When unstrained HfS2 (P-3m1) is measured, the band gap is 1.96 eV (indirect). At the SOGGA11-X level, 1T-HfS$_2$ in P-3m1, No. 164 (uniaxial ε_[11-20] = -4.5%, ε$_⊥$ = 0) shows a calculated bandgap of 3.00 eV.